| Compound | Space group | System | Theory | Remark | Result |
|---|---|---|---|---|---|
| InGa3Se2S2 | P3m1 | at 1.5 GPa | HSE06@PBE | - | calculated band gap 1.75 eV |
| MnFePtNi9 | P3m1 | - | LAK | - | net magnetic moment 1.16 μB per atom |
| tetragonal WO3 | P4/nmm, #129 | - | DFT-r2SCAN | - | lowest optical phonon at the zone centre (negative if imaginary) -156.0 cm⁻¹ |
| NbMoSeSTe2 | P3m1 | - | PET-OMat-S (machine-learned potential) | doubtful: it includes the strain energy of another functional's geometry | formation energy -0.55 eV per atom |